Computed values

Crystal; Symmetry; Case; Theory; Result
Mo2 Pt3; Immm; -; r2SCAN; ΔE_f -0.3 eV per atom
Ca1 Se2 Ti1; P-1; -; r2SCAN; "volumetric mass density 4.35 g/cc; E_hull (compound itself excluded from the hull) 89 meV/atom; atomisation energy per atom 4.67 eV per atom"
O12 Sc2 V9; P-3m1; -; r2SCAN+U; "max. atomic moment 2.20 μB; J_s 0.00 T; FM stabilisation energy against the most favourable competing order -245 meV per magnetic atom"
Cu3 O5 Zn2; C2; -; r2SCAN; calculated E_gap 0.4 eV
Mg1 Ni3 Pd4; P4/mmm; -; r2SCAN; bulk modulus K 166 GPa
In2 Mg5 S8; P-3m1; -; r2SCAN+rVV10; "volumetric mass density 3.44 g/cc; atomisation energy per atom 3.96 eV per atom"
FeAl2Ge; P21/c; -; r2SCAN; magnetization M 0.0 μB/atom
Os1 Si1 Ta2; P4_2/n; (130) face; PBEsol; γ_surf 2.7 J m-2